## CaScTiPt2 (space group I-4m2)
DFT (r2SCAN) results
near-Fermi-level density of states (DOS, window half-width ≈ 0.2 eV): 0.814 states/eV per atom

## InAuAs₂ (indium gold arsenide) (space group C2/m, #12)
hybrid DFT (HSE06) results
near-Fermi-level density of states (DOS, window half-width ≈ 0.2 eV): 0.197 states/eV per atom
average Fermi velocity: 10.15 10⁵ m/s

## TiVC (titanium vanadium carbide) (space group I4̄m2, #119), (100) facet, 6.2 Å film
DFT (r2SCAN) results
near-Fermi-level density of states (DOS, window half-width ≈ 0.2 eV): 0.687 states/eV per atom

## V₄Mo intermetallic, (0001) thin film, about 9 Å thick ({111} on the underlying cubic axes)
r2SCAN+SOC results
near-Fermi-level density of states (DOS, window half-width ≈ 0.2 eV): 1.354 states/eV per atom

## Ca₃Cu₂Al₇ intermetallic (space group C2/m, #12), (100) facet, 4.5 Å film
SG4 results
near-Fermi-level density of states (DOS, window half-width ≈ 0.2 eV): 0.625 states/eV per atom

## La₂PdAl₂ intermetallic (space group C2/m, #12)
hybrid DFT (HSE06) results
near-Fermi-level density of states (DOS, window half-width ≈ 0.2 eV): 0.615 states/eV per atom

## Hf₂AsP (space group R3m, #160)
DFT (PBEsol) results
near-Fermi-level density of states (DOS, window half-width ≈ 0.2 eV): 0.141 states/eV per atom
isotropic shear modulus μ (Hill approximation): 85.15 GPa
modulus of elasticity (Hill average): 213.7 GPa
elastic constant C11: 229.2 GPa
elastic constant C12: 84.65 GPa
elastic constant C13: 110.1 GPa

## In₂Al intermetallic (space group Fddd, #70), (010) facet, 7.2 Å film
hybrid DFT (HSE06) results
near-Fermi-level density of states (DOS, window half-width ≈ 0.2 eV): 0.441 states/eV per atom

## SrMg₄ intermetallic (space group I4/m, #87), (110) facet, 15.2 Å film
HISS results
near-Fermi-level density of states (DOS, window half-width ≈ 0.2 eV): 0.478 states/eV per atom

## AuAg₈ intermetallic, (110) thin film, about 12 Å thick ({100} on the underlying cubic axes)
DFT-LDA results
near-Fermi-level density of states (DOS, window half-width ≈ 0.2 eV): 0.308 states/eV per atom

## molybdenum(IV) oxide, (111) thin film, about 8 Å thick, with Se for the outermost O
DFT (PBEsol) results
near-Fermi-level density of states (DOS, window half-width ≈ 0.2 eV): 0.549 states/eV per atom
electron spin polarization in an energy window around E_F: -10.08 %
maximum local spin moment: 1.220 μ_B

## Ca₂Bi₃ intermetallic (space group C2/m, #12), (110) facet, 12.0 Å film
hybrid DFT (HSE06) results
near-Fermi-level density of states (DOS, window half-width ≈ 0.2 eV): 0.389 states/eV per atom

## CoNi2Al4 (space group C2/m), (100) surface, 4.4 Å film
WC results
near-Fermi-level density of states (DOS, window half-width ≈ 0.2 eV): 0.455 states/eV per atom

## Zr₄NbGa₃ intermetallic (space group I4/mcm, #140), (101) facet, 4.7 Å film
DFT (PBEsol) results
near-Fermi-level density of states (DOS, window half-width ≈ 0.2 eV): 0.852 states/eV per atom

## Ti₃In intermetallic (space group I4/mmm, #139), (100) facet, 4.0 Å film
vdW-DF3-opt2 results
near-Fermi-level density of states (DOS, window half-width ≈ 0.2 eV): 1.493 states/eV per atom

## La₄YAu₅ intermetallic (space group P4/mmm, #123)
r2SCAN+SOC results
near-Fermi-level density of states (DOS, window half-width ≈ 0.2 eV): 0.714 states/eV per atom

## HoTl3 (space group Pm-3m)
rev-vdW-DF2+U+SOC results
near-Fermi-level density of states (DOS, window half-width ≈ 0.2 eV): 0.759 states/eV per atom
maximum local spin moment: 3.881 μ_B
maximum absolute site-resolved orbital moment m_orb: 2.675 μ_B

## Ba2Sr8Mg (space group C2/m), (110) surface, 18.2 Å film
hybrid DFT (HSE06) results
near-Fermi-level density of states (DOS, window half-width ≈ 0.2 eV): 1.135 states/eV per atom

## Mg₂Ga₂Al₃ intermetallic (space group C2/m, #12), (100) facet, 9.5 Å film
hybrid DFT (HSE06) results
near-Fermi-level density of states (DOS, window half-width ≈ 0.2 eV): 0.209 states/eV per atom

## Nb2IrSi2 (space group P4/mbm)
DFT (PBEsol) results
near-Fermi-level density of states (DOS, window half-width ≈ 0.2 eV): 0.835 states/eV per atom
isotropic shear modulus μ (Hill approximation): 90.13 GPa
modulus of elasticity (Hill average): 238.1 GPa
elastic constant C11: 400.6 GPa
elastic constant C12: 149.2 GPa
elastic constant C13: 194.8 GPa

## VPd₃Cu₂ intermetallic, (101) thin film, about 13 Å thick ({301} on the underlying tetragonal axes), with Zn for the outermost Cu
hybrid DFT (HSE06) results
near-Fermi-level density of states (DOS, window half-width ≈ 0.2 eV): 0.433 states/eV per atom

## Nb₁₁Mo intermetallic (space group Cmmm, #65), (010) facet, 13.8 Å film
BEEF-vdW results
near-Fermi-level density of states (DOS, window half-width ≈ 0.2 eV): 1.357 states/eV per atom

## Ta₂Nb₅ intermetallic (space group R3̄m, #166), (0001) facet, 13.3 Å film
DFT (PBEsol) results
near-Fermi-level density of states (DOS, window half-width ≈ 0.2 eV): 1.213 states/eV per atom

## UIr3 (space group Pm-3m), (111) surface, 4.6 Å film
MVS results
near-Fermi-level density of states (DOS, window half-width ≈ 0.2 eV): 1.747 states/eV per atom